Computed values

- N vacancy near the interface of Si3N4 on polar GaN surfaces, 2.2 Å into the amorphous Si3N4 from interface 2, the N face, (000-1), of GaN against Si3N4, at a site bonded to 3 Si: r2SCAN (remark: one site in one model; one charge is only metastable; not converged with the cell's size; the same calculation in HSE06 missed its lab check) (+1/0) charge transition level above the VBM of GaN 2.78 eV
- N vacancy near the interface of SiO2 on polar GaN surfaces, 3.9 Å into the GaN from interface 1, the Ga face, (0001), of GaN against SiO2: r2SCAN (remark: one site in one model; the same calculation in HSE06 missed its lab check) (+1/0) charge transition level above the VBM of GaN 2.24 eV
- Ga dangling bond with three N back-bonds plus an added O atom near the interface between Al2SiO5 and GaN(0001), 0.8 Å into the GaN from interface 1, the Ga face, (0001), of GaN against Al2SiO5: HSE06 (remark: one site in one model; a lower structure may be missing; the passivant also bonds to other atoms; includes a wider rearrangement of the stack; this method missed its lab check) (+1/0) charge transition level above the VBM of GaN 0.14 eV, (0/-1) charge transition level above the VBM of GaN 0.66 eV
- Ga vacancy-H complex in the near-interface region of Al2O3 on (0001) GaN, 3.4 Å into the GaN from interface 1, the Ga face, (0001), of GaN against Al2O3: HSE06 (remark: one site in one model; the defect moves or rebonds away from this site; includes a wider rearrangement of the stack; this method missed its lab check) (+4/+3) charge transition level above the VBM of GaN 0.69 eV, (+3/-1) charge transition level above the VBM of GaN 1.61 eV
- vacant O site near the boundary between HfO2 and GaN(0001), 3.5 Å into the amorphous HfO2 from interface 2, the N face, (000-1), of GaN against HfO2, at a site bonded to 4 Hf: HSE06 (remark: one site in one model; one charge is only metastable; includes a wider rearrangement of the stack; a nearby site is lower; a lower state of another sort isn't counted; not converged with the cell's size; a lower structure may be missing; this method missed its lab check) (+2/+1) charge transition level above the VBM of GaN 4.80 eV, (+2/+1) charge transition level below the CBM of GaN -1.59 eV, E(+2/+1) − EV, with EV of amorphous HfO2 5.66 eV, EC − Et (+2/+1, a-HfO2) -0.10 eV